First-principles data

With RPBE ΔSCF on r²SCAN+rVV10 geometries, we obtain for a Co atom (bonded to 4 C and Co, and to 2 Al of the surface) of intact adsorbed dicobalt hexacarbonyl tert-butylacetylene on bare RuAl(110) (coverage 1.00 per nm²) (remark: its lab check passed, but had no case like this; partly dissociated, with a bond stretched by over 18%; its calibration, in a metal, may not carry over; at best metastable, as a reacted form is lower; less sure for a transition metal in a compound) a core-level Co 2p3/2 binding energy (from the Fermi level, calibrated to one measured line) of 778.90 eV.